Simulation summary

formula	system	functional	remark	electron affinity χ [eV]
GeSe	two-dimensional structure, both in-plane lattice constants changed by +1.5%	r2SCAN	-	3.39
AgP2BiSe6	sheet, -3% biaxial strain in its plane	HSE06@PBE	doubtful	3.76